When an In atom (neighbours O at 2.10, 2.14, 2.15 and 2.24 Å; nearest metal Zn at 3.09 Å; 2.32 Å from the defect) with the most spin in its sphere at an O vacancy (charge +1; the missing O was bonded to 1 In, 1 Ga and 1 Zn; nearest metals In at 2.3 Å, Zn at 2.6 Å, Zn at 2.8 Å, Ga at 2.9 Å and In at 3.1 Å) in amorphous InGaZnO4 of low density (5.24 g/cm³) is calculated with HSE06 on r²SCAN geometries (remark: not checked against measurements; a learned potential made the glass; it may ionize in a larger cell; this method's Ga and In couplings were 30 to 70% too small in two measured radicals; the isotropic part lacks core polarization; this form is never the stable one in HSE06), the a$_{iso}$(¹¹⁵In) is 5899 MHz, the weakest principal hyperfine coupling to the indium-115 nucleus is 5825 MHz, the second-strongest principal hyperfine coupling to the indium-115 nucleus is 5832 MHz and the largest-magnitude principal value of the ¹¹⁵In hyperfine tensor is 6040 MHz.